compound, symmetry, case, functional, result
MgCdZn2S4, Cm, +0.8% biaxial strain in the (001) plane, r²SCAN+SOC, "energy relative to the unstrained cell 0.756 meV/atom; mean in-plane stress, positive in tension 0.697 GPa"
Ru4Al3In9, P1, "+2.4% biaxial strain in the (001) plane, other dimensions held", SevenNet-l3i5 (machine-learned potential), "energy relative to the unstrained cell 14.34 meV/atom; mean in-plane stress, positive in tension 4.196 GPa"
cubic TaIrSi, F-43m, uniaxial strain ε = -4.5% along [111], PET-MAD-S 1.6 (machine-learned potential), "energy relative to the unstrained cell 32.72 meV/atom; uniaxial stress, positive in tension -13.64 GPa"
CsRbSbF5, Amm2, -0.8% biaxial strain in the (100) plane, DFT-PBEsol, "energy relative to the unstrained cell 0.199 meV/atom; mean in-plane stress, positive in tension -0.199 GPa"
orthorhombic WSnO4, -, "(100) biaxial strain, ε∥ = +2.25%, ε⊥ = 0", DFT-PBEsol, "energy relative to the unstrained cell 8.133 meV/atom; mean in-plane stress, positive in tension 3.981 GPa"
Ta3N5, Cmcm, +1.5% biaxial strain in the (010) plane, DFT-PBEsol, "energy relative to the unstrained cell 7.569 meV/atom; mean in-plane stress, positive in tension 6.316 GPa"
IrPtSn4, P4/mmm, +0.8% biaxial strain in the (001) plane, DFT-r2SCAN, "energy relative to the unstrained cell 1.629 meV/atom; mean in-plane stress, positive in tension 1.473 GPa"
tetragonal ScZr2MgN, P4/mmm, +1.6% isotropic strain within the (001) plane, PET-OMat-S (machine-learned potential), "energy relative to the unstrained cell 7.259 meV/atom; mean in-plane stress, positive in tension 3.812 GPa"